Calculated properties

r2SCAN+rVV10 run on freestanding (111)-oriented monoclinic HfO2 (P21/c) thin film with a thickness of 2 cation layers, in-plane lattice relaxed, with areas as cut, bare (remark: not checked against measurements; the film left that phase as it relaxed, and what it became depends on the search) finished: effective coordination number in cation layer 1 from the surface, averaged over both faces = 6.9
r2SCAN+rVV10 run on free-standing (001) slab of nonpolar orthorhombic (Pbcn) Hf0.5Zr0.5O2 with 6 cation layers, indexed on a 5.0 × 5.7 × 5.2 Å cell, Hf and Zr in alternate planes, with 1 H2O taken up on each face per 28 Å² cell (remark: not checked against measurements) finished: effective coordination number in cation layer 1 from the surface, averaged over both faces = 5.2, effective coordination number in cation layer 2 from the surface, averaged over both faces = 5.8, effective coordination number in cation layer 3 from the surface, averaged over both faces = 5.8